Simulation summary

We ran GGA-PBEsol on Nb2TaN3 (C2/m) and found that its volume is 10 Å^3/atom.
We ran GGA-PBEsol on In4AlPAs4 (Cm) and found that its volume is 26 Å^3/atom.
When SnZrGe2Si2N8 (Pm) ((010) plane strained biaxially by +3%) is calculated with PET-OMAD-S (machine-learned potential), the volume is 14 Å^3/atom.
We ran GGA-PBEsol on Mn3Fe3Cd2 (P-6m2) and found that its volume is 13 Å^3/atom.
We ran SevenNet-0 (machine-learned potential) on Al3PAs2 (Imm2) and found that its volume is 23 Å^3/atom.
We ran GFN1-xTB (tight binding) on Mo3ReS8 (Imm2) ((001) plane strained biaxially by -1%) (remark: doubtful: it relaxed to a cell whose proportions differ from the given one's by over 8%) and found that its volume is 17 Å^3/atom.
When Sc3InGa2N6 (P3m1) (-3.6% biaxial strain in the (0001) plane) is calculated with r2SCAN+rVV10+SOC, the volume is 10 Å^3/atom.
We ran GGA-PBE on Li2InFeO4 (F222) and found that its volume is 10 Å^3/atom.
When In2GaN3 (P3m1) is calculated with PET-OMAD-S (machine-learned potential), the volume is 14 Å^3/atom.
When hafnium indium carbide MAX phase is calculated with WC, the volume is 17 Å^3/atom.
When Mg2SnGeO6 (R3) is calculated with GGA-PBE, the volume is 11 Å^3/atom.
We ran MACE-MPA-0 (machine-learned potential) on LaYTi2O6 (P4/mmm) (at 9 GPa) and found that its volume is 12 Å^3/atom.